DFT results

an O vacancy with added S near the interface of amorphous SiO2 on amorphous InGaZnO4 (model 2), 3.2 Å into the amorphous InGaZnO4 from interface 1
functional: HSE06
remark: one site in one model
net spin moment (charge state 0): 0.00 μB
length of the S atom's shortest bond, to Ga (charge state 0): 2.253 Å
intrinsic atomic orbital (IAO) charge of the S atom (charge state 0): -0.56 e

missing Si atom near the interface of SiO₂ with Si(001) (model 3), 0.6 Å inside Si, measured from interface 2, 2 O + 2 Si bonded
functional: HSE06
remark: one site in one model
net spin moment (charge state -2): 0.00 μB
shortest distance across the vacancy, O-Si (charge state -2): 1.64 Å

in-layer Te interstitial defect in free-standing ML 2H-WTe₂
functional: HSE06
remark: the same atoms are lower as another defect; the spin is unsure; may be a broken-symmetry spin state; such sites, shapes and spins missed their lab check
net spin moment (charge 0): 0.0 μB
net spin moment (charge -1): 1 μB
net spin moment (charge -2): 0.0 μB

O vacancy with extra NH, near the a-Al₂O₃/a-InGaZnO₄ interface, a-Al₂O₃ side of interface 1, d = 0.6 Å
functional: HSE06
remark: one site in one model; the passivant doesn't stay bonded at the defect
net spin moment (charge state +1): 1 μB
largest Hirshfeld spin of one atom, on N (charge state +1): 0.69 μB